With HSE06 + one-dimensional multiphonon theory, we obtain for a Cd dopant on a Hf site (Cd$_\text{Hf}$) in monoclinic HfO$_2$ (M$_{tot}$ = 2 μ_B at q = +2, M$_{tot}$ = 1 μ_B at q = +1) (remark: the same atoms are lower as another defect; the carrier changes its orbital on the way; the host also self-traps holes; from an extrapolated curve; such values missed their lab check badly, and real capture can be far faster) a hole trapping cross-section at 300 K, direct multiphonon mechanism, trap charge +1 before capture of 8.3e-20 cm², a hole trapping cross-section at 150 K, direct multiphonon mechanism, trap charge +1 before capture of 5.2e-22 cm², a hole trapping cross-section at 450 K, direct multiphonon mechanism, trap charge +1 before capture of 8.4e-19 cm², a C$_p$ (300 K, direct multiphonon capture, defect charge q = +1 before capture) of 5.5e-13 cm³/s and an E$_a$ of the hole-capture cross-section σ$_p$(T) around 300 K (initial charge state q = +1) of 0.17 eV.

With transition-state theory on r2SCAN+rVV10, we obtain for the reaction Ru(EtCp)2 → C14H17Ru* + H* (by C-H scission; Ru(EtCp)2 = bis(ethylcyclopentadienyl)ruthenium) at a full inhibitor layer of methanethiol (bound by MeSH → CH3S* + ½ H2; 6.1 per nm²) on bare Cu(111) (1.48 nm² cell, gas at 10 Pa) (remark: not checked against measurements; a surface atom is drawn up, over an unknown barrier; an unconfirmed saddle; assumes that the H is carried off; with estimated vibrations) a log10 of the net turnover frequency in s⁻¹ at 150 °C, neglecting competing reactions of -17.2, a log10 of the net turnover frequency in s⁻¹ at 250 °C, neglecting competing reactions of -14.0 and a log10 of the net turnover frequency in s⁻¹ at 350 °C, neglecting competing reactions of -11.8.